{"formula": "Cmcm ZrSi(111) on Fm-3m TiC(100), fit 2", "xc": "r2SCAN+rVV10", "work of separation [J/m²]": 2.09, "shortest distance across [Å]": 1.91, "contact potential [eV]": -0.447}
{"formula": "SrSc4Pt5", "sg": "R-3m", "xc": "r2SCAN+rVV10", "net moment [μB/atom]": 0.0}
{"formula": "hexagonal Sm(0001)/cubic HfO2(111) contact", "xc": "r2SCAN+rVV10 with HSE06 band edges", "remark": "this method failed a lab check: a barrier's change between two metals on one substrate; 4f levels left out", "electron barrier [eV]": 0.993, "hole barrier [eV]": 4.44}
{"formula": "trigonal CuScS2(11-20)/TiO2(110) (P4_2/mnm) heterointerface", "xc": "r2SCAN+rVV10 with HSE06 band edges", "valence offset (film less substrate) [eV]": 2.59, "conduction offset (film less substrate) [eV]": 1.07}